First-principles data

## 0.25 ML O(hcp)/Ru(0001)-(2×2), surface O atom (bonded to 3 Ru, and to Ti of the adsorbate; 0.4 Å above the adsorbate-free surface's top heavy atom; one of 2 alike) beside the adsorbed product of the step TiCl4 → TiCl3* + Cl*, areal coverage of 0.99 per square nanometer
r2SCAN+rVV10 results
remark: the product may have lower forms
shortest bond length O-Ru: 2.17 Å
longest bond length O-Ru: 2.22 Å
bond length O-Ti (to the adsorbate): 1.83 Å